First-principles data

According to r2SCAN+SOC, TaNb3C2 (space group Pmn21) has a density of states within about 0.4 eV of the Fermi energy of 0.308 states/eV per atom.

At the DFT (r2SCAN) level, a cadmium-for-aluminum substitution (site 3 of 3) in Sc2InAl3N6 (space group Pmm2) (1 in 12) shows a ΔE_sub of 5.6 eV.

According to DFT (LDA), Si substituting for As (site 1 of 3) in In5Ga3As3Sb5 (space group Cm) (1 in 6) has a calculated HOMO-LUMO energy gap ΔE_HL of 0.000 eV.

According to DFT (r2SCAN), Mn substituting for W in V6WGe (space group Pm-3) (1 in 4) has a ΔE_sub of -0.2 eV.

According to hybrid DFT (HSE06), a thin film exposing the (110) face of Ti4IrCu (about 8 Å thick, with Ag for the outermost Cu) (remark: doubtful) has a work function φ of 4.1 eV.

At the DFT (PBEsol) level, Cu5Zn2Al(1 0 0) surface (space group I4/mmm) (7.4 Å film) (remark: doubtful) shows a density of states within about 0.2 eV of the Fermi energy of 0.401 states/eV per atom.

At the PBEsol+SOC level, Cu2NiO3 (space group Pmmn) (remark: not the ground state) shows a net spin moment of 0.3 μB/atom.

At the PET-MAD-S 1.6 (machine-learned potential) level, a sheet of TaSn3S6Se2 (space group Pm) (1 layer) (remark: doubtful: it includes the strain energy of another functional's geometry) shows an enthalpy of formation of -0.6 eV atom⁻¹.

According to hybrid DFT (HSE06), Y4TaN5(1 1 0) surface (space group I4) (15.8 Å film) (remark: doubtful: it includes the strain energy of another functional's geometry) has a surface formation energy of 1.8 J m-2.

According to hybrid DFT (HSE06), ZnTa2N4 (space group I41/amd) has a calculated largest spacing between adjacent energy levels near the Fermi level of 1.057 eV and a calculated HOMO-LUMO energy gap ΔE_HL of 1.057 eV.

According to GFN1-xTB (tight binding), SnGe13 (space group Imm2) has a density of states within about 0.4 eV of the Fermi energy of 0.073 states/eV per atom.

At the DFT (PBEsol) level, Pd8CrCu23 (space group P4/mmm) shows a density of states within about 0.4 eV of the Fermi energy of 0.411 states/eV per atom, a spin polarization near the Fermi level of 18.14 % and a largest on-site spin moment of 2.937 Bohr magnetons.

According to r2SCAN+SOC, RhCu3 (space group I4/mmm) has a density of states within about 0.2 eV of the Fermi energy of 0.581 states/eV per atom and a mean magnitude of the group velocity on the Fermi surface of 2.267 10⁵ m/s.

According to PBEsol+DMFT, Hf5MoN6(10-10) surface (space group P-62m) (4.6 Å film) has a largest lasting magnetic moment of any d shell in the paramagnetic regime of 0.224 Bohr magnetons, a max. d-shell μ_inst of 1.717 Bohr magnetons and a quasiparticle mass renormalization of 1.051.

According to hybrid DFT (HSE06), a (100) film of Zr4PtCu (about 10 Å thick, with Hf for the outermost Zr) has a density of states within about 0.2 eV of the Fermi energy of 0.769 states/eV per atom.

At the HSE06@PBE level, Cd2SeTe(1 0 0) surface (space group Pmn21) (4.5 Å film) shows a calculated band gap of 2.7 eV.